Calculated properties

Calculations on a substitutional Mo impurity at the Ru site in Ta2RuPt in I4/mmm, tetragonal (sublattice concentration 1/8) with r2SCAN meta-GGA yield a density of states within about 0.4 eV of the Fermi level of 0.727 states/eV per atom.

Calculations on W substituting for Mn in MnPdO4 in P-1 (1 in 6) with DFT (PBEsol) (remark: doubtful: the moment doesn't fit the electron count, so bands are partly filled on this k-mesh) yield a net spin moment of the cell of 2.697 μB and a largest spin moment on one atom of 2.298 μB.

With SOGGA, we obtain for ordered LuCuCoAs0.5P1.5 in C2, monoclinic (remark: doubtful: it includes the strain energy of another functional's geometry) an energy of mixing from LuCuCoP2 and LuCuCoAs2 in the I-4m2 structure of 6.753 meV/atom.

Calculations on HfNiGe in F-43m, cubic with r2SCAN+rVV10 yield a volume of 16 Å³ per atom.

Calculations on a neutral W-site vacancy (site 2 of 3) in Nb11W5 in Pm-3m, cubic (32-atom host supercell) with HSE06 hybrid DFT yield a density of states within about 0.4 eV of the Fermi level of 0.881 states/eV per atom.

With DFT-LDA, we obtain for a substitutional As impurity at the Nb site in D022 NbAl3 in I4/mmm, tetragonal (11.1% As doping) a density of states within about 0.4 eV of the Fermi level of 0.224 states/eV per atom.

With HSE06 hybrid DFT, we obtain for a substitutional C impurity at the Sn site (site 1 of 2) in ordered Si0.5Ge0.25Sn0.25 in R3m, rhombohedral (sublattice concentration 1/8) (remark: doubtful: it includes the strain energy of another functional's geometry) a substitution energy of 2.0 eV.

Calculations on Y2Ni2O5 in P42/m, tetragonal with HSE06 hybrid DFT yield a shear modulus (Hill average) of 70.40 GPa, a Young's modulus (Hill average) of 185.8 GPa, an elastic constant C11 of 276.9 GPa, an elastic constant C12 of 119.3 GPa, an elastic constant C13 of 85.94 GPa and an elastic constant C33 of 419.9 GPa.

With HSE06 hybrid DFT, we obtain for a (0001) film of EuHg3 (about 8 Å thick, with La for the outermost Eu) a computed band gap of 0.0 eV.

With MACE-MPA-0 (machine-learned potential), we obtain for In3PAs2 in P-3m1, trigonal a shear modulus (Hill average) of 28.69 GPa, a Young's modulus (Hill average) of 75.40 GPa, an elastic constant C11 of 104.7 GPa, an elastic constant C12 of 46.97 GPa, an elastic constant C13 of 52.56 GPa and an elastic constant C33 of 95.11 GPa.

With MACE-MPA-0 (machine-learned potential), we obtain for neutral Hf on the Co site in HfCoIn5 in P4/mmm, tetragonal (28-site supercell, all Δμ = 0 relative to the elemental phases) a formation energy of 1.4 eV.

With DFT (PBEsol), we obtain for the (110) surface plane of Hf4MoPd3 in P4/mmm, tetragonal (film 6.9 angstroms in thickness) a surface energy of 2.0 J/m².

Calculations on the (110) surface of Co4PdNi in Amm2 (5.4 Å film) with EAM (force field) yield a surface energy of 2.1 J/m².

Calculations on the (001) surface plane of ScVSb in Pnma, orthorhombic (film 12.6 angstroms in thickness) with optB88-vdW yield a work function of 3.6 eV.

With HSE06 hybrid DFT, we obtain for a substitutional Na impurity at the Sr site in Sr3Al3Ge2SbO14 in P321, trigonal (sublattice concentration 1/6) a net spin moment of the cell of 1 μB.

Calculations on LaLuCu2O5 in Cm, monoclinic with WC yield a computed band gap of 0.0 eV.